Computed values

Formula	Space group	Theory	Mean atomic volume [A^3/atom]
YAs3S6	R-3	r²SCAN+rVV10	26